We ran harmonic transition-state theory on RPBE//rev-vdW-DF2 on the reaction Ru(dmpd)2* + O* → Ru(CH3C(CH)CHC(CH2)CH3)(dmpd)* + OH* on Ru(0001) precovered with 5.0 O per nm² (1.59 nm² cell, dmpd: 2,4-dimethylpentadienyl) (remark: may be too fast, as any rise to the separated fragments isn't counted) and found that its log10 of the forward rate constant in s⁻¹ (200 °C, per site at unit coverages) is 0.8, its log10 of the forward rate constant in s⁻¹ (300 °C, per site at unit coverages) is 3.0 and its log10 of the forward rate constant in s⁻¹ (400 °C, per site at unit coverages) is 4.5.

When a Ca_Zr-Ti_Zr pair in monoclinic zirconia (charge -2, atom: Ca with 7 O at 2.22 to 2.43 Å, part of the defect) is calculated with r2SCAN, the Bader charge of Ca (ground state) is 1.57 e.

We ran HSE06 on HfO2 in the polar orthorhombic Pca2_1 structure with Ca replacing 3.12% of the cations and O vacancies on 1.56% (compensating) and 3.12% (uncompensated) of the O sites (zero pressure, one Hf31CaO61 SQS) (remark: not checked against measurements) and found that its Hill bulk modulus is 208 GPa and its Hill shear modulus is 106 GPa.

We ran PBEsol on r2SCAN geometries on Re replacing Ti at the peak of the γ-surface path for a 1/3[-12-10] displacement on (10-10) in Ti (titanium) in P63/mmc (remark: not checked against measurements; a lower structure may be missing) and found that its segregation energy (on the site nearest the fault plane, negative if bound) is -0.436 eV and its segregation energy (on the lowest site near the fault, negative if bound) is -0.550 eV.

When FE Hf0.5Zr0.5O2(111) (Pca2_1) between (111)-oriented rhodium plates with no voltage across them (6 cation planes thick, ordered alloy, fcc Rh strained to fit the film, abrupt single-domain model, polarization counted from cubic fluorite, with 1/2 O added and 1/2 H added for each outermost cation at its top interface, polarized toward the top interface) is calculated with LDA on r2SCAN+rVV10 geometries (remark: not checked against measurements; includes any change in the interface's reconstruction), the energy change from the stoichiometric interface (relative to O2 and H2 at 0 K, uncorrected) is -3.30 eV per OH added.

When the gas-phase ion-pair formation e⁻ + SeH(OSiMe3) → Se(OSiMe3)⁺ + H⁻ + e⁻ is calculated with B2GP-PLYP-D3(BJ)//ωB97X-D3(BJ) (remark: not checked against measurements), the thermochemical threshold energy at 0 K is 10.34 eV.

We ran r2SCAN+rVV10 on the Nb(111)/w-Al0.67Sc0.33N(0001)/Nb(111) capacitor in short circuit (8-cation-layer monodomain film, minority cations ordered in zigzag chains, sharp interfaces, bcc Nb electrodes strained to the film lattice) (remark: not checked against measurements) and found that its lower principal strain of the electrode to fit the film (positive if tensile) is 4.7 % and its higher principal strain of the electrode to fit the film (positive if tensile) is 5.3 %.

We ran rev-vdW-DF2 on the reaction Ru(EtCp)2(g) + Al(CH3)3(g) → RuAl(s) + 14/3 CH3CCH(g) + 11/12 C2H4(g) + 7/6 CH4(g) (remark: this method missed its lab check, putting depositions too far uphill) and found that its electronic reaction energy is 7.33 eV, its reaction free energy with each gas at 1 bar (200 °C) is 3.16 eV, its reaction free energy with each gas at 1 bar (300 °C) is 2.38 eV and its reaction free energy with each gas at 1 bar (400 °C) is 1.60 eV.

When one S atom on free-standing monolayer h-BN with a four-atom hole (one N and its three neighbours) whose 6 rim atoms are replaced by O is calculated with r2SCAN+rVV10 (remark: r2SCAN+rVV10 missed the one such barrier measured; a lower path may be missing), the energy relative to the free atom (at the transition state for passing through) is 0.65 eV and the energy relative to an adatom on the pristine sheet (at the transition state for passing through) is 1.39 eV.

When aluminum–gadolinium co-doped tetragonal Hf0.5Zr0.5O2 (P42/nmc), on 3.12% and 3.12% of cation sites respectively, with 1.56% of O sites vacant as compensation (zero pressure, one Hf15Zr15AlGdO63 SQS) is calculated with HSE06 (remark: not checked against measurements; the tetragonal cell is distorted, and is tetragonal only on average), the shortest edge of the pseudocubic cell is 5.079 Å, the middle edge of the pseudocubic cell is 5.082 Å and the longest edge of the pseudocubic cell is 5.197 Å.

We ran rev-vdW-DF2 on the band of the bend of OH bonded to two Al and Hf (the higher in wavenumber of 2 such; 2 modes per cell) at the reacting site before the step O-H* + O-Hf(OH)3* → (O)2Hf(OH)2* + H2O (earlier: HfCl4 binds at O-H and loses Cl as HCl, then H2O replaces the grafted group's Cl with OH, releasing HCl (three times)) on hydroxylated α-Al2O3(0001) with a bridging OH density of 15.3 nm⁻² (1.4 nm² supercell) (remark: not checked against measurements) and found that its infrared intensity (per cell, field normal to the surface) is 68 km/mol.

We ran r2SCAN ΔSCF on r2SCAN+rVV10 geometries on a surface Ir atom (bonded to 9 Ir, and to C of the adsorbate; 0.1 Å above the adsorbate-free surface's top heavy atom) beside the adsorbed product of the step Ru(EtCp)2 → Ru(EtCp)* + EtCp* on pristine Ir(111) (adsorbed at an areal density of 0.98/nm²) (remark: its lab check passed, but had no case like this; the product may have lower forms) and found that its core-level Ir 4f7/2 binding energy (from the Fermi level, calibrated to one measured line) is 60.49 eV, its core-level Ir 4f7/2 binding-energy shift (relative to the substrate's own line) is -0.32 eV, its initial-state part of the Ir 4f7/2 shift (relative to the substrate's own line) is -0.44 eV and its final-state (screening) part of the Ir 4f7/2 shift (relative to the substrate's own line) is 0.12 eV.

When Na_Al in wurtzite aluminum nitride (charge -1, spin 1/2, about Cs symmetry, nucleus: N with 3 Al at 1.80 to 1.82 Å and 1 Na at 2.17 Å, 3.61 Å from the atom with the most spin, mean of 2 alike) is calculated with HSE06, the isotropic ¹⁴N hyperfine coupling a is 0.83 MHz, the axial ¹⁴N hyperfine coupling b (A∥ = a + 2b) is 1.27 MHz, the quadrupole coupling eQVzz/h of ¹⁴N is -0.72 MHz, the field-gradient asymmetry η is 0.21, the net spin on the atom (in its Voronoi cell) is 0.023 electrons and the net p spin on the atom (in its PAW sphere) is 0.016 electrons.

When an O atom (bonded to 2 In and 1 Zn; 3.21 Å from the defect) at an O vacancy with one H 3.1 Å away (charge -1; as H on metal; the missing O was bonded to 1 In, 1 Ga and 2 Zn; the metals nearest to the vacant site are In at 1.7 Å, In at 2.1 Å, Zn at 2.2 Å, Ga at 2.7 Å and Zn at 3.2 Å) in amorphous InGaZnO_x (In/Ga/Zn molar ratio 1/1/2) is calculated with LAK on r2SCAN geometries (remark: such values missed their lab check; a learned potential made the glass; metals trap two of the electrons, and in HSE06 such forms are almost never as stable as charge +1; includes a lasting rearrangement of the glass; the sign means little, as η is near 1), the quadrupole coupling C_Q of ¹⁷O is 1.93 MHz.

When the reaction Ge-H* + ZrCl4 → Ge-Cl* + ZrHCl3 (ligand's swap with surface hydrogen) on Ge(100)-(2×1), with one H on each dimer atom (1.28 nm² cell) is calculated with transition-state theory on r2SCAN+rVV10 (remark: not checked against measurements; the products lie above the transition state), the log10 of the rate constant of crossing the barrier in s⁻¹ (from the adsorbed state, 300 °C) is 1.7 and the log10 of the rate constant of crossing the barrier in s⁻¹ (from the adsorbed state, 400 °C) is 3.3.

When the reaction RuF5* + H* → RuF4* + HF* on Ru/Si-terminated CsCl-type RuSi(110) precovered with 10.3 H per nm² (0.97 nm² surface supercell) is calculated with rev-vdW-DF2 (remark: this method missed its lab check on clean surfaces' barriers; the layer rearranges into a higher form than its reference, and a lower one may exist; it may split as it lands; an adsorbed state may be short-lived; the barrier may be far too high, as the path may not begin at the reactant's lowest pose; the surface itself rearranges; a lower path, on which other bonds change too, may exist), the activation barrier from the separately adsorbed reactants is 2.40 eV.

When an ordered monolayer of the alkyne C20H38 (Si-H* + R-C≡CH → Si-CH=CHR*, R = octadecyl) on (110) face of Si with one Si–H bond per top-layer atom (2-molecule cell, 4.79 molecules/nm²) is calculated with optB88-vdW on rev-vdW-DF2 geometries (remark: this kind of calculation missed its lab check; such changes were mostly too negative), the change in work function on coating (the step in the vacuum level, with no band bending) is -0.96 eV.

We ran B3LYP-D4/C-PCM with no outer waters on aqueous [Sn(CH2N5)(OH)(H2O)2] (distorted seesaw, singlet, ligand bound by 1 ring N; ligand, in any protonation state: 5-aminotetrazolate) and found that its bond length from Sn to the ligand's ring N is 2.269 Å, its bond length from Sn to hydroxide is 2.086 Å, its shortest bond length from Sn to water is 2.578 Å and its longest bond length from Sn to water is 2.584 Å.

When the surface reaction NbF5_ad → NbF4_ad + F_ad on Si-terminated NbSi2(10-12) in the presence of 7.8 coadsorbed Cl per nm² (1.53 nm² surface supercell) is calculated with rev-vdW-DF2 (remark: the layer has a lower arrangement that the search missed; the surface itself rearranges; counts from the reactant's rearranged layer), the Nb-F distance in the transition state (breaking bond) is 2.75 Å, the magnitude of the transition state's imaginary frequency (rigid slab) is 49 cm-1, the net Bader charge on the adsorbate in the transition state is -0.40 e and the zero-point correction to the forward barrier is 0.01 eV.

When an Al_Ga-H_i pair in wurtzite gallium nitride (N↑ − N↓ equivalent to 1 μB at q = 0 and 0 μB at q = -1) is calculated with r2SCAN + one-dimensional multiphonon theory with HSE06 coupling (remark: one charge is never the lowest (negative U); the pair isn't bound at some charges; other routes probably dominate; such values missed their lab check badly, and real capture can be far faster), the direct multiphonon capture cross-section at 300 K (hole capture at charge -1) is 1.4e-15 cm².

We ran PBE0-D3(BJ)/SMD//B3LYP-D4 on the aqueous cleavage of the Si-O bond of Si(CH3)2-O in the ring Si(CH3)2O(SiH2O)3 (a cluster model of a low-k organosilicate) by water (neat H₂O, direct path not via an adduct, 3 added explicit H₂O) (remark: this method missed its lab check) and found that its Gibbs energy of the reactant complex relative to the separated reactants (25 °C) is 22.3 kJ/mol, its Gibbs energy of the transition state relative to the separated reactants (Si-O forms, Si-O breaks and 4 H transfers, 25 °C) is 128.4 kJ/mol and its Gibbs energy of the product complex relative to the separated reactants (25 °C) is 26.0 kJ/mol.

We ran harmonic transition-state theory on optB88-vdW//rev-vdW-DF2 on the reaction SiFI3* → SiFI2* + I* on Si-terminated ZrSi2(021) (axes c < a < b) (remark: the same calculation in rev-vdW-DF2 missed its lab check on barriers; the saddle is mainly another motion than the bond's breaking) and found that its log10 of the forward rate constant in s⁻¹ (200 °C) is 12.1, its log10 of the forward rate constant in s⁻¹ (300 °C) is 12.2, its log10 of the forward rate constant in s⁻¹ (400 °C) is 12.2, its log10 of the backward rate constant in s⁻¹ (300 °C, per site at unit coverages) is -1.9 and its log10 of the reaction probability per collision from the gas (300 °C) is 0.0.

We ran PBE0-D3(BJ)/SMD//B3LYP-D4 on acidic Si-O hydrolysis of SiF3-OGa(OH)2(H2O) (Ga silicate cluster) with H3O⁺(aq) (extra explicit waters: 3, etchant: 1 M, mechanism: associative) (remark: this method missed its lab check; in ωB97M-V/SMD it lies below a neighboring minimum, so is no barrier from that side; includes the metal's uptake of water; the metal may hold too few waters; forms with a further bridge, which can be much lower, were left out) and found that its Gibbs energy of the second transition state relative to the separated reactants (H transfer, 25 °C) is 13.7 kJ/mol.

We ran LAK on r2SCAN geometries on an O atom (bonded to 1 In, 1 Ga and 1 Zn at 1.89 to 2.07 Å) in amorphous InGaZnO_x (In/Ga/Zn molar ratio 1/3/6) (no defects, quench #5) (remark: such values missed their lab check; a learned potential made the glass) and found that its quadrupole coupling C_Q of ¹⁷O is 3.61 MHz.